Calculated properties

According to r²SCAN, an Ru atom inserted into amorphous TiSi2O6 (q = +2, average of the lowest-energy sites of the cells) (remark: a learned potential made the glass) has a Bader charge on the Ru atom of 1.30 e and a total magnetic moment of 1 μB.

At the r2SCAN on r2SCAN+rVV10 geometries level, a surface Ru atom (bonded to 2 H and 9 Ru, and to 2 C of the adsorbate; 0.2 Å above the adsorbate-free surface's top heavy atom) beside intact adsorbed C2H2 on Ru(0001) with 1 ML of H in fcc sites (coverage 0.99 × 10¹⁴ cm⁻²) (remark: at best metastable, as a reacted form is lower; a bond of the surface opens) shows a Bader atomic charge q(Ru) in the electronic ground state of 0.24 e and a Bader charge of Ru with the core hole (hole charge included) of -0.08 e.